First-principles data

[transition-state theory on RPBE//r2SCAN+rVV10] Ge(111), with one H on each top Ge atom, etch step (*Ge)SiCl3 + HCl(g) → *GeH + SiCl4(g) (HCl breaking the last Si-Ge back bond), 1.25 nm² cell (remark: r2SCAN+rVV10 missed its lab check on barriers): log10 of the rate of crossing the barrier in s⁻¹ (from the gas at 1 Torr, per free site, 25 °C) = -32.0, log10 of the rate of crossing the barrier in s⁻¹ (from the gas at 1 Torr, per free site, 250 °C) = -17.1, log10 of the rate of crossing the barrier in s⁻¹ (from the gas at 1 Torr, per free site, 600 °C) = -9.1
[transition-state theory on r2SCAN+rVV10] β-Si3N4(0001) with 6.0 NH2 and 6.0 NH per nm², reaction Ta-N-H* + AlMe3 → Ta-N-AlMe2* + CH4 (next cycle's ligand exchange; following N-H* + TaCl5 → N-TaCl4* + HCl and then N-TaCl4* + NH3 → N-TaCl3(NH2)* + HCl and then N-TaCl3(NH2)* + NH3 → N-TaCl2(NH2)2* + HCl and then N-TaCl2(NH2)2* + NH3 → N-TaCl(NH2)3* + HCl and then N-TaCl(NH2)3* + NH3 → N-Ta(NH2)4* + HCl; the grafted Ta is bonded to one NH of the surface), 1.50 nm² cell (remark: this method missed its lab check on barriers): log10 of the rate of crossing the barrier in s⁻¹ (from the gas at 1 Torr, per free site, 400 °C) = 2.9, log10 of the rate constant of crossing the barrier in s⁻¹ (from an intermediate, 100 °C) = -0.8, log10 of the rate constant of crossing the barrier in s⁻¹ (from an intermediate, 200 °C) = 2.2, log10 of the rate constant of crossing the barrier in s⁻¹ (from an intermediate, 300 °C) = 4.1, log10 of the rate constant of crossing the barrier in s⁻¹ (from an intermediate, 400 °C) = 5.5
[transition-state theory on rev-vdW-DF2//r2SCAN+rVV10] α-cristobalite SiO₂(101) with 4.9 Q3 silanols (single Si-OH) per nm², reaction O-SiH2(NEt2)* + O3 → O-SiH(NEt2)(OOOH)* (oxidant's insertion; following O-H* + SiH2(NEt2)2 → O-SiH2(NEt2)* + HNEt2; the grafted Si is bonded to one O of the surface), 1.63 nm² surface cell (remark: not checked against measurements; a lower path may exist; one determinant describes ozone poorly): log10 of the rate of crossing the barrier in s⁻¹ (from the gas at 1 Torr, per free site, 100 °C) = 3.0, log10 of the rate of crossing the barrier in s⁻¹ (from the gas at 1 Torr, per free site, 200 °C) = 2.8, log10 of the rate of crossing the barrier in s⁻¹ (from the gas at 1 Torr, per free site, 300 °C) = 2.7, log10 of the rate of crossing the barrier in s⁻¹ (from the gas at 1 Torr, per free site, 400 °C) = 2.7, log10 of the rate constant of crossing the barrier in s⁻¹ (from the adsorbed state, 100 °C) = 8.4, log10 of the rate constant of crossing the barrier in s⁻¹ (from the adsorbed state, 200 °C) = 9.5
[transition-state theory on rev-vdW-DF2//r2SCAN+rVV10] Si(110), with one H on each top Si atom, etch step (*Si)(*SiH)2Si(NH2) + H2O(g) → (*Si)(*SiH)Si(NH2)(OH) + *SiH2 (H2O breaking the Si-Si chain bond), 1.25 nm² cell (remark: r2SCAN+rVV10 missed its lab check on barriers): log10 of the rate of crossing the barrier in s⁻¹ (from the gas at 1 Torr, per free site, 25 °C) = -27.7, log10 of the rate of crossing the barrier in s⁻¹ (from the gas at 1 Torr, per free site, 250 °C) = -15.1, log10 of the rate of crossing the barrier in s⁻¹ (from the gas at 1 Torr, per free site, 600 °C) = -8.2, log10 of the rate constant of crossing the barrier in s⁻¹ (from the adsorbed state, 25 °C) = -22.5, log10 of the rate constant of crossing the barrier in s⁻¹ (from the adsorbed state, 250 °C) = -8.3
[transition-state theory on rev-vdW-DF2//r2SCAN+rVV10] otherwise H-covered 4H-SiC(11-20), reaction CH3Cl(g) → CH3* + Cl* (dissociative adsorption; CH3 goes to the C atom and Cl to the Si atom) at two bonded surface atoms (bare Si and bare C), 1.07 nm² cell (remark: r2SCAN+rVV10 missed its lab check on barriers): log10 of the rate of crossing the barrier in s⁻¹ (from the gas at 1 Torr, per free site, 1100 °C) = 3.2, log10 of the rate of crossing the barrier in s⁻¹ (from the gas at 1 Torr, per free site, 1350 °C) = 3.3, log10 of the rate of crossing the barrier in s⁻¹ (from the gas at 1 Torr, per free site, 1600 °C) = 3.5, log10 of the rate constant of crossing the barrier in s⁻¹ (from the adsorbed state, 1100 °C) = 11.4, log10 of the rate constant of crossing the barrier in s⁻¹ (from the adsorbed state, 1350 °C) = 11.8, log10 of the rate constant of crossing the barrier in s⁻¹ (from the adsorbed state, 1600 °C) = 12.1